When PbSe4 in P1 (level: amset-hse06, length: 12, thickness: 3, oxide: 0.7, gates: 2, supply: 0.6, off: -8) is calculated with DEVSIM on a coarser mesh, from AMSET on HSE06's bands, the on-state current of the ring oscillator's n-channel transistor is 794 μA/μm and the on-state drain current per unit width of the p-MOSFET in the ring is 615 μA/μm.